Calculated properties

formula, system, functional, remark, ΔBE(In 3d) relative to the In mean in the defect-free film [eV]
"a-InGaZnO4 (low density, 5.53 g/cc)", "In atom (with a share of the trapped electrons; neighbours O at 2.17, 2.20, 2.25, 2.31 and 2.39 Å; nearest metal In at 3.14 Å; 1.89 Å from the defect) at an O vacancy (charge 0; the missing O was bonded to 2 In and 1 Zn; nearest metals In at 1.6 Å, In at 1.9 Å, Zn at 3.4 Å, Zn at 3.4 Å and Zn at 3.5 Å)", r2SCAN ΔSCF, not checked against measurements; a learned potential made the glass, -0.02
amorphous 3:1:1 indium-gallium-zinc oxide, "In atom (with a share of the trapped electrons; neighbours O at 2.15 and 2.18 Å; nearest metal Zn at 2.85 Å; 1.23 Å from the defect) at an O vacancy (charge 0; the missing O was bonded to 1 In and 3 Zn; nearest metals In at 1.2 Å, Zn at 2.0 Å, Zn at 2.4 Å, Zn at 2.8 Å and Zn at 3.3 Å)", LAK ΔSCF on r2SCAN geometries, not checked against measurements; a learned potential made the glass, 0.07